We ran RPBE//r²SCAN+rVV10 on the reaction O-Sn(NMe2)3* + H2O → O-Sn(NMe2)2(OH)* + HNMe2 (co-reactant's ligand exchange; following O-H* + Sn(NMe2)4 → O-Sn(NMe2)3* + HNMe2; the grafted Sn is bonded to one O of the surface) on hydroxylated α-cristobalite SiO2(101) with 4.9 single silanols per nm² (periodic surface cell, 1.63 nm²) (remark: not checked against measurements) and found that its adsorption energy before reaction (negative if bound) is -0.34 eV, its reaction energy (from the separated reactants to the separated products) is -0.46 eV, its reaction energy (from the separated reactants to the separated products, at the best site found) is -0.59 eV, its reaction energy (from the separated reactants to the adsorbed products, before desorption) is -0.21 eV and its desorption energy of the gaseous product is -0.25 eV.
When the etch step (*Ge)3GeH + H2O(g) → (*Ge)3Ge(OH) + H2(g) (H2O replacing H) on hydrogen-terminated germanium (111) with one Ge-H bond per top-layer atom (supercell cross-section 1.25 nm²) is calculated with HSE06-D3(BJ)//r²SCAN+rVV10 (remark: not checked against measurements), the adsorption energy before reaction (negative if bound) is -0.13 eV, the reaction energy (from the separated reactants to the separated products) is 0.11 eV, the reaction energy (from the separated reactants to the adsorbed products, before desorption) is 0.04 eV and the desorption energy of the gaseous product is 0.07 eV.
When the reaction SiMe3Cl → SiMe3* + Cl* (dissociative adsorption) on unpassivated monoclinic HfO2(-111) surface (periodic surface cell, 1.31 nm²) is calculated with rev-vdW-DF2//r²SCAN+rVV10 (remark: not checked against measurements), the adsorption energy before reaction (negative if bound) is -0.70 eV and the reaction energy (from the separated reactants to the product) is -1.86 eV.
When the ligand transfer F* + SiHCl(CH3)2 → H* + SiFCl(CH3)2, which hands H to a top Ga atom (originally bonded to 3 F and 2 O) on fluorinated β-Ga2O3(010), with 11.6 F per nm² (1.37 nm² cell) is calculated with ωB97M-V//r²SCAN+rVV10 (remark: not checked against measurements; the surface is metastable, as it has a lower form), the adsorption energy before reaction (negative if bound) is -0.95 eV, the reaction energy (from the separated reactants to the separated products) is -0.51 eV, the reaction energy (from the separated reactants to the adsorbed products, before desorption) is -1.49 eV and the desorption energy of the gaseous product is 0.98 eV.
When the reaction Si2H6(g) → Si2H5* + H* (dissociative adsorption) at the two atoms of one dimer (bare Si and bare Si) on clean strained Si(001)-(2×1), ε_∥ = +3.0% (periodic surface cell, 2.51 nm²) is calculated with r²SCAN+rVV10 (remark: not checked against measurements), the adsorption energy before reaction (negative if bound) is -0.62 eV and the reaction energy (from the separated reactants to the product) is -2.58 eV.
We ran r²SCAN+rVV10 on the reaction PH3(g) → PH2* + H* (dissociative adsorption; PH2 goes to the Si atom and H to the Ge atom) at neighbouring atoms of two dimers in one row (bare Si and bare Ge) on clean Si(001)-2×1 (2.36 nm² cell) (remark: not checked against measurements) and found that its adsorption energy before reaction (negative if bound) is -1.27 eV.
When the etch step Cl2(g) → Cl (on 1 Ga and 1 N) + Cl (on 1 Ga) (Cl2 breaking its Cl-Cl bond) on bare GaN(10-10) (0.99 nm² cell) is calculated with ωB97M-V//r²SCAN+rVV10 (remark: not checked against measurements), the adsorption energy before reaction (negative if bound) is -0.34 eV and the reaction energy (from the separated reactants to the product) is -2.47 eV.
When the ligand transfer O* + NbF5 → O-NbF4* + F*, which hands F to a top In atom (originally bonded to 5 O) on bare bixbyite In2O3(111) (1.78 nm² cell) is calculated with ωB97M-V//r²SCAN+rVV10 (remark: not checked against measurements), the adsorption energy before reaction (negative if bound) is -2.61 eV, the reaction energy (from the separated reactants to the product) is -2.22 eV and the reaction energy (from the separated reactants to the product, at the best site found) is -2.22 eV.